HISS + one-dimensional multiphonon theory with HSE06 coupling run on monoclinic HfO2 (space group P21/c), complex formed by a Ti substitutional on Hf and an O-site vacancy (TiHf–VO), on O bonded to 4 Hf at 2.20 Å on average, magnetization 1 μB per cell at charge -1 and 2 μB per cell at charge -2 (remark: such values missed their lab check badly, and real capture can be far faster) finished: direct multiphonon electron capture cross-section at 300 K, charge state -1 = 3.7e-17 cm²
HSE06 run on baddeleyite (ZrO2), complex formed by a C substitutional on O and a Cl substitutional on O (CO–ClO), charge 0, spin 1/2, on the O site with 4 Zr at a mean 2.21 Å and the O site with 3 Zr at a mean 2.09 Å, about C1 symmetry, nucleus: O with 3 Zr at 2.04 to 2.18 Å, 4.27 Å from the atom with the most spin (remark: this charge is never the stable one) finished: isotropic hyperfine parameter a for ¹⁷O = -4.51 MHz, ¹⁷O anisotropic hfi parameter (A∥ − a)/2 = -2.21 MHz, Voronoi spin population of the atom = 0.012 electrons, local s-channel spin population (PAW-sphere projection) = 0.001 electrons, p-projected spin magnetization within the atom's PAW sphere = 0.010 electrons
r2SCAN+rVV10 run on tetragonal P42/nmc Hf0.5Zr0.5O2 (100) film sandwiched between Ni(001) electrodes under short-circuit conditions, 8 cation planes thick, ordered alloy, clamped to the polar phase's lattice, pseudocubic indices, fourfold axis in the plane along the polar phase's long axis, fcc Ni strained to fit the film, abrupt single-domain model, at the wider of its two interfaces (remark: not checked against measurements) finished: surface density of contacts between the film's O and the electrode's Ni = 15.1 per nm², d_min(O_film–Ni_electrode) = 1.94 Å, interatomic distance averaged over O(film)···Ni(electrode) contacts = 1.99 Å, surface density of contacts between the film's Zr and the electrode's Ni = 15.1 per nm², d_min(Zr_film–Ni_electrode) = 2.71 Å, interatomic distance averaged over Zr(film)···Ni(electrode) contacts = 3.17 Å
HSE06-D3(BJ)//r2SCAN+rVV10 run on fluorinated wurtzite ZnO(10-10) (11.9 F nm⁻²), etch step *ZnF + *O + HF(g) + HF(g) → *ZnF-F + *O-H + HF(g), where F is shared with Zn and Zn (HF splitting its H-F bond over ZnF and O, with a second HF as the proton's relay), initial Zn coordination: O at 1.88, O at 1.93, O at 1.99, F at 2.05 Å, lateral cell area 1.34 nm² (remark: not checked against measurements; a barrierless path may exist; a higher saddle may lie on the way; the saddle covers only a later part of the step; the saddle may be that of another motion; the surface is metastable, as it has a lower form) finished: activation energy E_a referenced to the path's starting point = 0.04 eV, E(TS) − E(separated reactants) = -1.45 eV, overall energy barrier (largest increase from any state to a subsequent one, including desorption) = 0.65 eV